HoSnF7 [P21, No. 4]; r2SCAN0 (remark: 4f levels left out); calculated smallest direct band-gap energy E_g,dir 8.99 eV
cubic spinel Zn2GeO4; DFT-HSE06; calculated smallest direct band-gap energy E_g,dir 3.47 eV [measured: Zn2GeO4 (R-3): band gap 4.68 eV]
Ba5Bi6 [Fdd2]; DFT-HSE06; calculated smallest direct band-gap energy E_g,dir 0.90 eV
Y2Si2O7 [Fd-3m, No. 227]; DFT-r2SCAN; calculated smallest direct band-gap energy E_g,dir 5.65 eV
LiInO2 [I41/amd, No. 141]; DFT-HSE06; calculated smallest direct band-gap energy E_g,dir 4.10 eV
InAsS3 [Pnma, No. 62]; DFT-HSE06; calculated smallest direct band-gap energy E_g,dir 1.74 eV
CaSnSe2 [I41/amd, No. 141]; r2SCANh; calculated smallest direct band-gap energy E_g,dir 1.11 eV; mass per unit volume 4.89 g/cm³; energy relative to the most stable decomposition products 47 meV atom⁻¹
Na3CaFe2(PO4)3 [C2/c]; r2SCAN+U; calculated smallest direct band-gap energy E_g,dir 3.16 eV